DFT results

Compound, Space group, Case, Method, Remark, Result
Gd4GeO8, #62, "(010) face, outermost layer a half-occupied layer of O, subsurface a half-occupied layer of Gd, a half-occupied layer of Gd, a half-occupied layer of O and O, from the bulk band edges", r2SCAN, -, electron affinity (EA) 1.02 eV
AgCu2PS4, #31, "S_i defect, in the growth that favours it most", r2SCAN with HSE06 band edges, -, formation energy for EF in the middle of the band gap 1.99 eV
cinnabar (HgS), -, Ag_Hg defect, HSE06, -, no-phonon line energy for electron trapping by the defect in charge state 0 1.70 eV; Franck–Condon relaxation energy on electron trapping by the 0 charge state 0.38 eV; mean phonon energy Eph for capture of an electron by the 0 charge state 20 meV; lower bound on the Huang–Rhys factor S for electron capture in charge state 0 19.3; classical energy barrier to non-radiative electron capture by the defect in charge state 0 1.13 eV; photoluminescence peak energy for radiative recombination of a conduction-band electron with the defect in charge state 0 1.32 eV
FeAlF5, #71, "(110) face, outermost layer a half-occupied layer of F, subsurface F and FeAlF2", r2SCAN+U, -, offset of occupied surface levels above the VB edge 0.31 eV; empty surface state depth below EC 0.35 eV; mean tensile surface stress (τ11 + τ22)/2 2.1 N/m
ZrSb, #63, "(001) face, outermost layer Sb, subsurface Zr", r2SCAN, -, mean tensile surface stress (τ11 + τ22)/2 2.4 N/m
MoS2, #187, -, r2SCAN+rVV10, -, calculated monolayer bandgap Eg 1.78 eV; calculated lowest single-layer direct bandgap 1.81 eV
TlCu4S3, #123, "(101) face, outermost layer a half-occupied layer of Tl, subsurface Cu", r2SCAN, -, outward relaxation of surface Tl atoms relative to the slab center -0.07 Å
FeAl2F9, #164, "(0001) face, outermost layer a half-occupied layer of F, subsurface Al, from the bulk band edges", HSE06, -, electron affinity (EA) 7.36 eV
TiFe6Ge6, #191, "(0001) face, outermost layer a half-occupied layer of Ge, subsurface Ge", r2SCAN, -, γ_surf 1.36 J/m^2
MnCN2, #166, "(10-14) face, outermost layer N, subsurface MnC", r2SCAN, -, offset of occupied surface levels above the VB edge 0.10 eV; mean tensile surface stress (τ11 + τ22)/2 -0.6 N/m
ZrMnSi2, Immm, "neutral Si vacancy, site 4f at 0.26 0.5 0, Si-rich", r2SCAN, -, energy of formation 2.13 eV
K2Sn(SH)6, R-3, -, r2SCAN+rVV10, -, shortest H–S bond length 1.35 Å; shortest Sn–S bond length 2.55 Å; shortest K–S bond length 3.24 Å
Sc2Zn3, #63, "(021) face, outermost layer ScZn, subsurface Zn", r2SCAN, -, work function 3.55 eV
Ta3SeBr6Cl, #156, -, r2SCAN+rVV10, -, interlayer distance in the bulk crystal 6.48 Å; shortest interlayer contact distance d_min 3.55 Å
4H-AlN, -, "P_N defect, site 2a at 0 0 0.31", r2SCAN with HSE06 band edges, -, full width at half maximum of the emission band at 300 K for electron capture at charge +1 0.56 eV
Y4Zr3O12, #2, "Y_Zr defect, site 2i at 0.15 0.6 0.33", HSE06, -, E(+1/−1) - E_VBM 0.91 eV; E_CBM - E(+1/−1) 4.91 eV
NiRhP, #129, "(111) face, outermost layer P, subsurface Rh", r2SCAN, -, mean tensile surface stress (τ11 + τ22)/2 2.7 N/m
ZrCoSi, #62, "(001) face, outermost layer Zr, subsurface Si", r2SCAN, -, work function 3.09 eV
KZnAs, #194, "(11-24) face, outermost layer KZnAs, subsurface KZnAs, from the bulk band edges", r2SCAN+rVV10, -, IP 3.56 eV
monoclinic ZrO2, P21/c, La on Zr's site next to Sc on Zr's site, PBE0, the host may rearrange around La_Zr–Sc_Zr(0), E(0/−2) - E_VBM 1.79 eV
Ag2HgGeTe2Se2, #5, "(100) face, outermost layer Ag, subsurface Te, from the bulk band edges", HSE06, -, electron affinity (EA) 4.56 eV
SrMgP3O2N5, #14, "C_O defect, site 4e at 0.21 0.09 0.13", HSE06, -, E(+2/+1) - E_VBM 1.16 eV; E_CBM - E(+2/+1) 4.45 eV; E(−1/−2) - E_VBM 3.38 eV; E_CBM - E(−1/−2) 2.24 eV
Ga2TeS2, Cc, "Te on S's site, site 4a at 0.03 0.41 0.11, in the growth that favours it most", r2SCAN+rVV10 with HSE06 band edges, -, formation energy for EF in the middle of the band gap 0.09 eV
La2RuC, #71, -, r2SCAN+rVV10, -, shortest Ru–C bond length 1.95 Å; shortest La–C bond length 2.58 Å
BaIrIn4, #51, "(100) face, outermost layer a half-occupied layer of In, subsurface In and BaIrIn", r2SCAN, -, mean tensile surface stress (τ11 + τ22)/2 -0.2 N/m
Zr5Rh2In4, #55, "neutral V_Rh defect, Rh-rich", r2SCAN, -, energy of formation 2.50 eV
Ag2SiSe3, #14, "Pm_Ag defect, site 4e at 0.27 0.54 0.76, in the growth that favours it most", r2SCAN with HSE06 band edges, further charges may be stable, formation energy for EF in the middle of the band gap 1.68 eV
K2BeF4, #62, "(001) face, outermost layer K, subsurface 2 F", r2SCAN, -, outward relaxation of surface K atoms relative to the slab center -0.11 Å
monoclinic MnV2O6, -, "(10-1) face, outermost layer O, subsurface O and VO", r2SCAN+U, -, "calculated Eg,surf 1.29 eV"
Ba2CaB6O12, #167, "(10-14) face, outermost layer O (out of BaO), subsurface Ba (out of BaO) and B, from the bulk band edges", HSE06, -, electron affinity (EA) 1.10 eV
RbZn2(HPO4)(PO4), #2, "Al_Zn defect, site 2i at 0.11 0.12 0.77", DD-RSH-CAM, -, E(+1/−1) - E_VBM 7.81 eV; E_CBM - E(+1/−1) 1.34 eV
Ba2TiO4, #14, "La_Ba defect, site 4e at 0.03 -0.0 0.3", HSE06, -, full width at half maximum of the emission band at 300 K for hole capture at charge 0 0.79 eV